First-principles data

monoclinic NiTi2ZrSi4 (Pm), neutral vacant Zr site (VZr), 32-atom cell / r2SCAN+rVV10 / density of states within about 0.4 eV of the Fermi energy 0.528 states/eV per atom
orthorhombic CuSc3(010) surface (Pnma), 8.7 Å film / r²SCAN / mean nearest-neighbour (NN) spacing 2.572 Å / geometric slab thickness excluding atomic radii 7.370 Å / min. internuclear distance 2.545 Å